tolbachite (CuCl2), freestanding sheet, 1 layer / rev-vdW-DF2 / cleavage energy Ecl 0.21 J/m2
NbRh3 in Pm-3m, Pd substituting for Rh, 16.7% Pd / HSE / density of states within about 0.4 eV of the Fermi energy 0.469 states/eV per atom
Mg6Sc6Zr2Ti in Fmmm / mBEEF / density of states within about 0.4 eV of the Fermi energy 0.831 states/eV per atom
Si6C5Ge in Pm, #6 / r2SCAN+rVV10 / density of states within about 0.4 eV of the Fermi energy 0.074 states/eV per atom
Sr3SbBr3 in Pm-3m, #221, point defect Sn_Sb, 1 in 4 / HSE / calculated largest gap near EF 1.032 eV / M_tot per cell 1 Bohr magnetons / largest single-site spin moment (m_max) 0.273 Bohr magnetons
RhPoBr, neutral point defect V_Br in a sheet, 36-atom cell, from the pure elements / r²SCAN / E_form 2.72 eV
Bi₂K₂Rb₃Cs in P3m1, No. 156, neutral K on the Rb site (next to 4 Bi, 1 Cs, 3 K and 3 Rb), 32 atoms/cell / evGW0@r2SCAN / calculated largest gap near EF 0.332 eV / calculated energy of the lowest unoccupied state relative to the highest occupied state 0.332 eV
AlGeTe3 in P-31m, sheet, 1 layer / HISS / VBM depth below vacuum 5.94 eV
Zr6AuAg in Pm-3, Ni substituting for Ag, 1 in 4 / r²SCAN / energy of substitution -0.08 eV
Sc4InSnC2 in P-6m2, #187, (11-20)-oriented surface, 5.0 Å film / GGA-PBEsol / surface energy σ 1.62 J/m2
Sc2Au4ZnGa in R-3m, #166, (10-10)-oriented surface, 5.3 Å film / HSE / density of states within about 0.2 eV of the Fermi energy 0.469 states/eV per atom
Cd6MgMnS4Se4 in P2/m, #10 / PET-OMat-S (machine-learned potential) / G_VRH 32.07 GPa / Hill-averaged Young's modulus 82.52 GPa / highest Γ-point phonon frequency of the simulation cell 243.7 cm⁻¹ / enthalpy of mixing ΔH_mix from the R-3m end members Cd3MnS2Se2 and Cd3MgS2Se2 -1.699 meV atom⁻¹ / νH 0.287 / polycrystalline longitudinal sound velocity 4.300 km s⁻¹
Ti2TaSb in P42/mmc, #131, point defect Nb_Ta, 1 in 8 / r²SCAN / energy of substitution -0.31 eV
TlSe-type InGaTe2 in I4/mcm, Sn substituting for In, 1 in 8 / BLYP / calculated energy of the lowest unoccupied state relative to the highest occupied state 0.000 eV
Cu3As2O8 in P-1, #2, point defect Si_As, 1 in 4 / HSE (remark: not the ground state; doubtful) / calculated largest gap near EF 1.724 eV
PdPtGe in P63mc, #186 / PET-OMAD-S (machine-learned potential) / wavenumber of the lowest-lying optical phonon at the Brillouin zone centre (negative if imaginary) 78.29 cm⁻¹
Ir3TeS in R3 / GGA-PBEsol / density of states within about 0.4 eV of the Fermi energy 0.718 states/eV per atom / enthalpy of mixing ΔH_mix from the R32 end members Ir3Te2 and Ir3S2 22.25 meV atom⁻¹
PdCr2Te4 in I41/amd, #141, point defect Ti_Cr, 1 in 8 / GGA-PBEsol / density of states within about 0.4 eV of the Fermi energy 0.518 states/eV per atom / spin polarization around the Fermi energy 18.21 % / M_tot per cell 18.48 Bohr magnetons / largest single-site spin moment (m_max) 2.900 Bohr magnetons
ordered Hf0.5Ti0.5NiSi in R3m, #160 / GGA-PBEsol / Debye temperature from elastic constants 483.9 K
Ba5Sr4Mg in P4/mmm, (101) surface, 17.2 Å film / HSE / density of states within about 0.2 eV of the Fermi energy 1.214 states/eV per atom
NiCu2Al in I4/mmm, #139, point defect Ge_Al, 11.1% Ge / LDA / density of states within about 0.4 eV of the Fermi energy 0.430 states/eV per atom
AuGa in Pnma, (110) surface, 4.7 Å film / PET-MAD-S 1.6 (machine-learned potential) / surface energy σ 0.80 J/m2
SrAuCuGe2 in I-4m2, #119, (100)-oriented surface, 4.3 Å film / GGA-PBEsol / density of states within about 0.2 eV of the Fermi energy 0.580 states/eV per atom
YAsS4 in P-1, #2 / PET-OMAD-S+D3(BJ) (machine-learned potential) / wavenumber of the lowest-lying optical phonon at the Brillouin zone centre (negative if imaginary) 75.96 cm⁻¹
V4MnAl in P4/mmm, Ti substituting for V (next to 4 Al, 1 Mn and 9 V), 1 in 16 / MS0 / density of states within about 0.4 eV of the Fermi energy 1.030 states/eV per atom
InSb-IV in Cmcm, #63, point defect Zr_In (site 2 of 2), 1 in 12 / LDA (remark: doubtful: it includes the strain energy of another functional's geometry) / energy of substitution -0.82 eV
Hf2ZrN2 in R3m, #160, (11-20)-oriented surface, 9.6 Å film / r²SCAN / density of states within about 0.2 eV of the Fermi energy 0.562 states/eV per atom
La2Rh2Ga in Cmce, (110) surface, 10.1 Å film / SG4 (remark: doubtful: it includes the strain energy of another functional's geometry) / surface energy σ 1.29 J/m2
SrMgPd2Ga in I-4m2, #119 / PET-OMat-S (machine-learned potential) (remark: without LO-TO splitting) / ω_max(Γ) 251 cm⁻¹
ordered Hf0.375Zr0.5Ti0.125N in Cm, #8, neutral point defect V_N (site 8 of 8), 48-atom cell / r²SCAN / density of states within about 0.4 eV of the Fermi energy 0.333 states/eV per atom
Ga2CrAlO6 in R3, #146 / OFR2 / largest single-site spin moment (m_max) 2.803 Bohr magnetons
CsLaTe2 in R-3m, (11-20) surface, 11.7 Å film / GGA-PBEsol / VBM depth below vacuum 4.10 eV